First-principles data

formula & space group & system & theory & largest on-site spin moment [Bohr magnetons] \\
\hline
CaCoSn2O6 & C2/c & - & r²SCAN & 2.690 \\
NaLaVO4 & I4mm, No. 107 & FM state & GGA-PBE & 0.710 \\